Task: estimate the r2SCAN result for InBPSb in Pmm2.
Answer: average volume per atom 21.5 Å³ per atom

Q: What does HISS give for YbNi4Cd in F-43m (-3% biaxial strain parallel to (111))?
A: The average volume per atom is 13.6 Å³ per atom.

Task: estimate the SOGGA result for NiPtTe10 in C2/m.
Answer: average volume per atom 26.8 Å³ per atom

Q: What does PBEsol give for Ba2IrPdO6 in Fm-3m (remark: not the ground state; doubtful)?
A: The average volume per atom is 13.4 Å³ per atom.

Task: estimate the r2SCAN+D3(BJ)-ATM result for In2Mg in I4/mcm.
Answer: average volume per atom 24.5 Å³ per atom

Task: estimate the MS2 result for Cs3SO4Cl in P-43m.
Answer: average volume per atom 28.4 Å³ per atom

Task: estimate the WC result for ordered Sc0.5Al0.5N in P4/mmm.
Answer: average volume per atom 10.0 Å³ per atom

Q: What does MACE-MPA-0 (machine-learned potential) give for MgNi2Al in P63/mmc?
A: The average volume per atom is 14.1 Å³ per atom.